Simulation summary

Within ωB97X-D3(BJ), gaseous AlCl2(PH3) (name: dichloro(phosphine)aluminium) is found to have a distance between the central Al atom and a coordinating Cl atom of 2.138 Å, an internuclear separation R(Al–P) of 2.493 Å, a ∠Cl–Al–Cl of 115 ° and a Cl–Al–P interatomic angle of 95 °.
The band of the rock of CH3 bonded to Si (mixed with the wag of SiH2 bonded to C and Si; Si-C stretch of CH3 bonded to Si; the lower in wavenumber of 2 such; one mode per cell) at the reacting site before the step SiH2CH3* → SiH* + CH4(g) (at two bonded surface atoms (Si-SiH2CH3 and Si-H)) on otherwise H-covered Si(110) (1.3 nm² cell) was studied in r2SCAN+rVV10, where its share of the assigned vibration in the band equals 42 %.
the reaction Ir(acac)3(g) + Al(CH3)3(g) → IrAl(s) + 6 C2H4(g) + 6 CO(g) + 3 H2(g) (acac: acetylacetonate) was studied in rev-vdW-DF2 (remark: this method missed its lab check, putting depositions too far uphill), where its electronic contribution to the reaction energy equals 9.49 eV, its Gibbs reaction energy at 200 °C, all gases at 1 bar each equals -1.03 eV, its Gibbs reaction energy at 300 °C, all gases at 1 bar each equals -2.93 eV and its Gibbs reaction energy at 400 °C, all gases at 1 bar each equals -4.83 eV.
Within ωB97M-V/SMD//B3LYP-D4, the aqueous oxidation of the Si-Si bond of SiH-Si at a corner of a ten-atom cage cut from silicon and capped with H, as on a (111) face (a cluster model of silicon) by peracetic acid (concerted oxidation with 3 additional explicit waters, etchant concentration 1 mol L⁻¹) (remark: this method missed its lab check) is found to have a free energy of the pre-reaction complex with respect to the isolated reactants at 25 °C of 21.5 kJ/mol, a Gibbs energy of the transition state relative to the separated reactants (2 Si-O bonds form, Si-Si breaks, O-O breaks and H transfer, 25 °C) of 121.4 kJ/mol and a Gibbs free energy of the product complex relative to the separated reactants at 25 °C of -443.2 kJ/mol.
Within r2SCAN+rVV10, perovskite-phase CaTiO3 with 1 aluminum substituted for titanium and 1 hydrogen interstitial for every 8 formula units (lowest-energy configuration found, zero stress, space group P1) (remark: not checked against measurements) is found to have a fraction of O character at the top of the valence band of 0.94 and a normalised weight w_Ti at the conduction band edge of 0.95.
Within PBE0-D3(BJ)//ωB97X-D3(BJ), the gas-phase abstraction Ir(MeCp)(chd) + NH2 → Ir(cyclo[C(CH2)CHCHCHCH])(chd) + NH3 (chd: 1,3-cyclohexadiene) (remark: the same calculation in ωB97M-V missed its lab check on activation energies) is found to have an enthalpy of activation at 298 K (doublet pathway, from separated reactants) of 9.2 kJ/mol.
(Zn, Zr)-codoped w-AlN with Zn on 16.7% and Zr on 16.7% of cation sites (0 GPa, Al32Zn8Zr8N48 quasirandom supercell, single configuration) was studied in DFT-LDA, where its c-axis longitudinal acoustic velocity with piezoelectric stiffening equals 8.25 km s⁻¹.
Within PBEsol + Landauer transport, the Σ3 (111) symmetric tilt grain boundary about the [1-10] axis in CsCl-type NiAl, with Ti substituting for Al (boundary loaded with 7.04 solute atoms per nm²) (remark: the same calculation in r2SCAN missed its lab check on pure metals' clean boundaries; may not be converged) is found to have a solute-induced increase in specific grain boundary resistance of 0.625 fΩ m², a specific resistance (resistance × area) of 1.30 fΩ m², a 1 − T̄ (T̄ = mean electron transmission probability) of 58.6 % and a conductance per area from the Landauer formula of 0.4490 ×10¹⁵ S/m².
the reaction Br2 + GaCl2(SbH2)(H2O) → SbH2Br + GaBrCl2(H2O) in aqueous solution (undissociated solutes at 1 mol L⁻¹ in pure water, no explicit solvent molecules) was studied in r2SCAN-D4/SMD//B3LYP-D4 (remark: checked against only a few measurements), where its ΔG of reaction (25 °C) equals -243.0 kJ/mol.
a vacant Sc site on the Sc/Si-terminated (001) facet of ScSi (structure type CrB) (unreconstructed) was studied in RPBE (remark: the same calculation in r2SCAN missed its lab check on pure metals' adatoms; a lower path may exist), where its hopping barrier along [100] equals 1.48 eV, its total activation energy of diffusion (E_form + E_mig) in the [100] direction, stoichiometric crystal at 300 °C equals 2.48 eV, its E_m (⊥ [100]) equals 2.56 eV and its activation energy for diffusion perpendicular to [100] (formation + migration), stoichiometric crystal at 300 °C equals 3.56 eV.
Within HSE06 on r2SCAN geometries, Si3Ge (P-4m2) with As on 4.17% of the Si sites (1.5×10²¹ cm⁻³) (ordered alloy, periodic array of neutral dopants, site beside 2 Si and 2 Ge, at the undoped r2SCAN lattice, site symmetry mm2, no spin-orbit coupling) (remark: not checked against measurements; another form is close in energy, and other methods may prefer it) is found to have an energy of the conduction valley at 0.33 of the way from Γ to Z relative to the band edge (undoped host) of 0.180 eV and a change on doping in the energy of the conduction valley at 0.33 of the way from Γ to Z relative to the band edge of -0.036 eV.
A B atom (bonded to 3 H, and to O of the surface) of intact adsorbed BH3 on hydroxylated α-Al2O3(0001), with 15.3 bridging OH per nm² (coverage 0.73 per nm²) was studied in r2SCAN on r2SCAN+rVV10 geometries, where its B Bader charge (ground state) equals 1.89 e, its Bader atomic charge q(B) in the core-hole final state, hole charge counted equals 0.32 e and its number of electrons gained by the adsorbate on core-hole formation from Bader analysis, which overestimates the charge transfer equals 0.40.
An O atom (of a hydroxyl; neighbours Ga at 1.85 Å (which has 4 O), Zn at 1.97 Å (4 O); H at 1.010 Å; 1.01 Å from the defect) at interstitial H (charge -1; as a hydroxyl; nearest metals Zn at 2.4 Å, Ga at 2.4 Å, Zn at 2.4 Å, Zn at 2.7 Å and Zn at 2.7 Å) in gallium zinc oxide (amorphous, 1 Ga per 2 Zn) was studied in r2SCAN ΔSCF (remark: a learned potential made the glass; metals trap two of the electrons, and in HSE06 such forms are almost never as stable as charge +1; without the cell's charged background, about 0.2 eV higher per unit of positive charge), where its O 1s core-level shift (CLS) from the mean O binding energy in the pristine film equals 0.75 eV.
Within DFT (r2SCAN), a Zn atom (bonded to 4 O; 2.16 Å from the defect) at an O vacancy holding one H (charge -1; as H on metal; the missing O was bonded to 2 In and 1 Zn; nearest metals In at 1.6 Å, In at 1.8 Å, Zn at 2.2 Å, Zn at 2.6 Å and In at 3.4 Å) in amorphous InGaZnO4 with a low mass density of 5.24 g cm⁻³ (remark: such values missed their lab check; a learned potential made the glass; metals trap two of the electrons, and in HSE06 such forms are almost never as stable as charge +1; the sign means little, as η is near 1) is found to have a zinc-67 quadrupolar coupling C_Q of -19.6 MHz and an asymmetry parameter of the nuclear quadrupole interaction of 0.97.
Within hybrid DFT (HSE06), Ni on Ga's site in zinc-blende GaSb (F-43m) (remark: this charge state isn't settled) is found to have a minimum Ni–Sb interatomic distance in charge state 0 of 2.52 Å, a Ni dopant offset from the lattice site at q = 0 of 0.07 Å, a minimum Ni–Sb interatomic distance in charge state -1 of 2.54 Å, a Ni dopant offset from the lattice site at q = -1 of 0.06 Å, a minimum Ni–Sb interatomic distance in charge state -2 of 2.48 Å and a Ni dopant offset from the lattice site at q = -2 of 0.03 Å.
Within LAK on r2SCAN geometries, an O atom (bonded to 2 In and 1 Ga; 3.39 Å from the defect) at an O vacancy holding one H (charge +1; as H on metal; the missing O was bonded to 1 In and 2 Ga; nearest metals Ga at 2.1 Å, Ga at 2.5 Å, In at 3.1 Å, Ga at 3.2 Å and Ga at 3.6 Å) in amorphous In-Ga oxide (In:Ga = 2:1) (remark: such values missed their lab check; a learned potential made the glass) is found to have a ¹⁷O quadrupolar coupling constant C_Q of 5.03 MHz.
Within rev-vdW-DF2, the reaction of adsorbed MoOCl3 with adsorbed AlH2 to form adsorbed AlH2Cl and MoOCl2 on Mo(110) (remark: this method missed its lab check; only an estimate, as no saddle converged; further bonds break past the saddle) is found to have an activation energy E_a (reference: reactants adsorbed separately) of 0.99 eV.
the gas-phase dissociative electron attachment e⁻ + As2 → As⁻ + As (parent molecule: diarsenic) was studied in PBE0-D3(BJ)//ωB97X-D3(BJ) (remark: not checked against measurements), where its 0 K thermochemical threshold energy equals 2.93 eV.
RuO4 adsorbed on Ru(0001) precovered with 7.9 CO per nm² (1.02 nm² cell) was studied in rev-vdW-DF2 (remark: this method missed its lab check on clean surfaces; a bond is so stretched that an adsorbate may be little more than its pieces; an adsorbed state may be short-lived; it may split as it lands; a ligand has nearly left the adsorbed molecule), where its adsorption energy (negative values indicate binding) equals -3.59 eV and its change in adsorption energy relative to the clean surface (positive = weaker binding) equals 1.11 eV.
Within LAK on r2SCAN geometries, an O atom (bonded to 3 Ga at 1.83 to 1.96 Å) in non-crystalline Ga2O3 (melt-quench model no. 1, without defects) (remark: such values missed their lab check; a learned potential made the glass) is found to have a ¹⁷O quadrupolar coupling constant C_Q of 5.38 MHz.
Within ωB97M-V/SMD//B3LYP-D4, the aqueous cleavage of the Si-H bond of Si(SiH3)(NH2)(OH)-H (a cluster model of silicon with nitrogen) by water (associative pathway in pure water, 3 extra explicit H2O) (remark: this method missed its lab check; the change with temperature is unreliable; probably overstates the barrier, as another protonated group would leave first) is found to have an effective activation Gibbs energy at 80 °C (maximum rise above the lowest preceding minimum, reactants included) of 90.6 kJ/mol, a log10(k_Eyring/s⁻¹) per bond at 80 °C in pure water of -0.5, an effective activation Gibbs energy at 160 °C (maximum rise above the lowest preceding minimum, reactants included) of 104.2 kJ/mol and a log10(k_Eyring/s⁻¹) per bond at 160 °C in pure water of 0.4.
Mg at an interstitial site (Mg_i) in rutile SnO2 (P4_2/mnm, No. 136) (most stable configuration on the diffusion path) was studied in DFT (r2SCAN) (remark: not checked against measurements), where its relaxation volume at charge +2, Fermi level at the top of the valence band equals 8.1 Å³ and its relaxation volume ΔV_rel of the +2 charge state, Fermi energy at the conduction band edge equals 25.2 Å³.
Within DFT (r2SCAN), Ir substituting for Al (Ir_Al) in InAl7N8 (Cm, No. 8) (ordered compound, not a random alloy, Wyckoff site 4b, 4 × N at d_avg = 1.90 Å) (remark: this charge state isn't settled) is found to have a minimum Ir–N interatomic distance in charge state -1 of 2.11 Å, an Ir dopant offset from the lattice site at q = -1 of 0.22 Å, a minimum Ir–N interatomic distance in charge state -2 of 1.99 Å and an Ir dopant offset from the lattice site at q = -2 of 0.65 Å.
Within rev-vdW-DF2, C2H5/RhAl(110) with mixed Al/Rh termination is found to have a smallest bond length between C of the adsorbate and Rh of the surface of 2.20 Å, a max. C-H bond length (adsorbate) of 1.11 Å and an internal C-C bond length of the adsorbate of 1.52 Å.